Calculated properties

At the r2SCAN+rVV10 level, a polar o-phase (Pca21) ZrO2 (111) film with 6 layers of metal ions and vacuum on both sides (polar axis c, with 1 × (OH⁻ added on the positive face and H⁺ added on the negative face), doped with 1 La for Zr and 1 interstitial H per 46 Å² cell, dopants in the middle layers) (remark: not checked against measurements) shows a dissolution energy of hexagonal La2O3 together with H2O (displaced host cations form monoclinic ZrO2) of 0.318 eV per La.
At the PBEsol on r2SCAN+rVV10 geometries level, a substrate-free alpha-Al2O3 film (R-3c corundum) with (0001) orientation and 7 layers of cations (4.8 × 4.8 × 13.0 Å indexing cell, p(2×2), bare, 1 La_Al per 78 Å² cell, dopants away from both surfaces in the middle layers) (remark: not checked against measurements) shows a solution energy (taking up hexagonal La2O3 and giving off corundum) of 4.281 eV per La and a magnitude of the dopant-induced change in the vacuum potential step across the slab of 0.61 eV.